Calculated properties

Task: estimate the DFT (LDA) result for a neutral vacant germanium site (Va_Ge) (site 2 of 2) in rhombohedral Ge₄Sb₂Te₇ (supercell size: 52 atoms, reference: pure elements) (remark: doubtful).
Answer: E_form 0.23 eV

Task: estimate the DFT (r2SCAN) result for a neutral vacant antimony site (Va_Sb) (site 2 of 2) in In₃NPSb (space group Cm, No. 8) (supercell size: 36 atoms, reference: pure elements).
Answer: E_form 0.73 eV

Task: estimate the DFT-PBEsol result for a neutral vacant iodine site (Va_I) in Ra₂AsI (space group R3̄m, No. 166) (supercell size: 28 atoms, reference: pure elements).
Answer: E_form 3.65 eV

Q: What does hybrid DFT (HSE06) give for a neutral vacant antimony site (Va_Sb) in a sheet of TiSbSe₄ (supercell size: 36 atoms, reference: pure elements) (remark: doubtful: it includes the strain energy of another functional's geometry)?
A: The E_form is 1.57 eV.

Q: What does vdW-DF-C09 give for a neutral vacant selenium site (Va_Se) (site 2 of 5) in a sheet of NbMo₄SSe₉ (supercell size: 30 atoms, reference: pure elements) (remark: doubtful: it includes the strain energy of another functional's geometry)?
A: The E_form is 2.99 eV.

Task: estimate the DFT (r2SCAN) result for a neutral vacant carbon site (Va_C) (site 3 of 4) in ZrTa₅C₆ (space group P2/m, No. 10) (supercell size: 24 atoms, reference: pure elements).
Answer: E_form 0.89 eV

Q: What does PET-OMAD-S (machine-learned potential) give for a neutral vacant hafnium site (Va_Hf) (site 1 of 5) in HfSeTe (space group P1, No. 1) (supercell size: 30 atoms, reference: pure elements) (remark: doubtful: it includes the strain energy of another functional's geometry)?
A: The E_form is 4.55 eV.

Task: estimate the DFT (LDA) result for a neutral vacant gallium site (Va_Ga) (site 3 of 3) in Mg₆InGa₅ (space group C2/m, No. 12) (supercell size: 24 atoms, reference: pure elements) (remark: doubtful: it includes the strain energy of another functional's geometry).
Answer: E_form 0.71 eV

Q: What does r²SCAN+D4 give for neutral antisite aluminum on the indium sublattice (Al_In) (next to 4 P) in In₃AlP₃Sb (space group Pm, No. 6) (supercell size: 32 atoms, reference: pure elements)?
A: The E_form is -0.25 eV.

Q: What does PET-OMAD-S+D3(BJ) (machine-learned potential) give for a neutral vacant sulfur site (Va_S) (site 5 of 6) in Zn₄S₃Se (space group Cm, No. 8) (supercell size: 32 atoms, reference: pure elements)?
A: The E_form is 3.99 eV.

Task: estimate the SOGGA result for neutral antisite rhodium on the yttrium sublattice (Rh_Y) in Y₂Rh₃Si (space group P6₃/mmc, No. 194) (supercell size: 36 atoms, reference: pure elements) (remark: doubtful: it includes the strain energy of another functional's geometry).
Answer: E_form 2.12 eV

Task: estimate the SevenNet-l3i5 (machine-learned potential) result for neutral interstitial fluorine (Fᵢ) in Cd₆Se₅Te (space group Pmm2, No. 25) (supercell size: 24 atoms, reference: pure elements).
Answer: E_form -2.28 eV